formula & case & functional & remark & log10 of the equilibrium fractional coverage by the intact molecule at 250 °C, ignoring reactions \\
\hline
amorphous SiO2 with 4.1 OH per nm² & (cyclopentadienyl)trimethoxohafnium adsorbed, 1.45 nm² cell, gas at 10 Pa & transition-state theory on optB88-vdW//r²SCAN+rVV10 & not checked against measurements; one patch of a glass that a learned potential made; the slab has a lower form & -2.9 \\
amorphous Si$_{3}$N$_{4}$ with 4.3×10¹⁴ cm⁻² NH$_{2}$ and 4.3×10¹⁴ cm⁻² NH & tricarbonyl(2,3-dimethylbutadiene)ruthenium adsorbed on a full inhibitor layer of butanal (bound by butanal → C4H8O*; 0.9 per nm²), 1.16 nm² supercell, gas pressure 10 Pa & transition-state theory on HSE06-D3(BJ)//r²SCAN+rVV10 & not checked against measurements; one patch of a glass that a learned potential made; the slab has a lower form; with estimated vibrations & -7.0 \\